Simulation summary

Task: estimate the r2SCAN+rVV10 result for Ag12Ti5SnS18 (space group P2_1, No. 4).
Answer: density 5.43 g/cm³, energy above competing phases 16 meV/atom and cohesive energy 4.09 eV/atom

Q: What does r2SCAN give for Hf7OsO16 (space group P1, No. 1)?
A: The density is 10.69 g/cm³ and the cohesive energy is 7.45 eV/atom.

Task: estimate the r2SCAN result for V7Mn6Fe2 (space group I4/mmm, No. 139).
Answer: density 6.80 g/cm³, energy above competing phases -4 meV/atom, cohesive energy 4.30 eV/atom and states at Fermi level 0.46 per eV per atom

Task: estimate the PBEsol result for CaHf4Mo4Sn3B12 (space group P-3m1).
Answer: density 8.87 g/cm³, energy above competing phases 101 meV/atom and states at Fermi level 0.26 per eV per atom

Q: What does r2SCAN give for Ni4GaSi7 (space group I-42m, No. 121)?
A: The density is 5.30 g/cm³, the energy above competing phases is -13 meV/atom, the cohesive energy is 4.89 eV/atom and the states at Fermi level is 0.20 per eV per atom.

Task: estimate the r2SCAN result for Tl2Zr2O7 (space group Fd-3m, No. 227).
Answer: density 7.94 g/cm³, energy above competing phases 195 meV/atom and cohesive energy 5.42 eV/atom

Task: estimate the r2SCAN result for ScTa2C3 (space group R3m).
Answer: density 10.48 g/cm³, energy above competing phases 189 meV/atom, cohesive energy 7.78 eV/atom and states at Fermi level 0.39 per eV per atom

Task: estimate the r2SCAN result for SnGeO3 (space group R-3, No. 148).
Answer: density 5.15 g/cm³ and cohesive energy 4.80 eV/atom